{"compound": "Cd₄BeS₅", "space_group": "I4̄", "system": "Te substituting for S (next to 4 Cd), 1 in 15", "method": "r2SCAN", "lattice constant a [Å]": 8.997, "lattice constant c [Å]": 5.732, "mean distance from the doped site to its 4 nearest neighbours [Å]": 2.763, "change in volume per atom [%]": 2.178}